DFT results

hydroxylated monoclinic ZrO2(-111) surface (4.5 bridging OH/nm²), surface Zr atom (bonded to 6 O; 1.8 Å below the adsorbate-free surface's top heavy atom) beside intact adsorbed GaEt3, surface coverage 0.75 nm⁻²
functional: r2SCAN on r2SCAN+rVV10 geometries
remark: a bond of the surface opens
Bader charge of Zr (ground state): 2.61 e
Bader charge of Zr (with the core hole, counting its charge): 2.63 e